Simulation summary

Within DFT-r2SCAN, NiRu2Pt2 (I4/mmm, No. 139) is found to have a minimum Ru–Ru interatomic distance of 2.58 Å and a Ni–Pt nearest-neighbor distance of 2.62 Å.